Simulation summary

formula; case; method; remark; molecular adsorption energy (negative if bound) [eV]
amorphous HfO2 with 6.7 OH per nm², carrying the product of Ru(dmbd)(CO)3 → Ru(dmbd)(CO)2* + CO; H2 adsorbed, 1.19 nm² cell; r2SCAN+rVV10; "not checked against measurements; one patch of a glass that a learned potential made; the precursor's own reaction is doubtful"; -0.13
clean TiN(100) surface; "tricarbonyl(trimethylenemethane)ruthenium adsorbed on a full inhibitor layer of diethyl sulfide (bound by Et2S → C2H5S* + C2H5*; 2.2 per nm²), surface cell area 1.78 nm²"; optB88-vdW//r2SCAN+rVV10; not checked against measurements; -1.04
α-cristobalite SiO2(101) surface with 4.9 Cl atoms per nm²; bis(ethylbenzene)molybdenum adsorbed, surface cell area 1.63 nm²; ωB97M-V//r2SCAN+rVV10; not checked against measurements; -0.76
(NH2 + H)/Si(100)-(2×1) (1 NH2 and 1 H per dimer, all NH2 on the same side of the row); MoCl5 adsorbed, surface cell area 1.18 nm²; r2SCAN+rVV10; "not checked against measurements; includes a rearrangement of the surface; the adsorbed molecule has a nearly broken bond"; -2.34
clean Ru(0001) surface; "bis(cyclopentadienyl)nickel adsorbed on a full inhibitor layer of (dimethylamino)trimethylsilane (bound by SiMe3(NMe2) → SiC5H14N* + ½ H2; 1.9 per nm²), less one molecule per cell,, surface cell area 1.57 nm²"; optB88-vdW//r2SCAN+rVV10; not checked against measurements; -3.26
clean W(110) surface; "dichlorobis(cyclopentadienyl)hafnium adsorbed on a full inhibitor layer of aniline (bound by aniline → C6H6N* + ½ H2; 2.7 per nm²), surface cell area 1.48 nm²"; rev-vdW-DF2//r2SCAN+rVV10; not checked against measurements; -0.78
clean Cu(100) surface; "tricarbonyl(trimethylenemethane)ruthenium adsorbed on a full inhibitor layer of (dimethylamino)trimethylsilane (bound by SiMe3(NMe2) → SiC5H14N* + ½ H2; 2.0 per nm²), surface cell area 1.01 nm²"; r2SCAN+rVV10; not checked against measurements; -0.58
a-Al2O3 with a surface OH coverage of 7.2 per nm²; bis(acetylacetonato)dicarbonylruthenium adsorbed, surface cell area 2.22 nm²; r2SCAN+rVV10; "not checked against measurements; one patch of a glass that a learned potential made; the slab has a lower form"; -1.48
hydroxylated hexagonal La2O3(0001), with 10.0 OH per nm²; "HfCl4 adsorbed on a full inhibitor layer of aniline (bound by aniline + OH* → C6H6N* + H2O; 3.3 per nm²), less one molecule per cell,, 1.20 nm² cell"; optB88-vdW//r2SCAN+rVV10; "not checked against measurements; the slab has a lower form; the surface has many forms, and lower ones may exist"; -1.75
clean Mo(110) surface; "dicarbonyl(methylcyclopentadienyl)(nitrosyl)molybdenum adsorbed on a full inhibitor layer of aniline (bound by aniline → C6H6N* + ½ H2; 2.6 per nm²), less one molecule per cell,, surface cell area 1.54 nm²"; optB88-vdW//r2SCAN+rVV10; "not checked against measurements; the adsorbed molecule has taken so much charge that it has all but reacted"; -5.60
amorphous MoO3, OH coverage 4.1 nm⁻² (native MoOx model); "HfCl4 adsorbed on a full inhibitor layer of ethanol (bound by EtOH + OH* → C2H5O* + H2O; 3.4 per nm²), less one molecule per cell,, surface cell area 1.46 nm²"; HSE06-D3(BJ)//r2SCAN+rVV10; "not checked against measurements; one patch of a glass that a learned potential made"; -1.40
OH/H-terminated Si0.5Ge0.5(100) (Si-OH and Ge-H on every dimer, alternating from side to side along the row); MoF6 adsorbed, surface cell area 1.22 nm²; optB88-vdW//r2SCAN+rVV10; "not checked against measurements; an electron probably moves on adsorption; one random arrangement of the alloy"; -1.11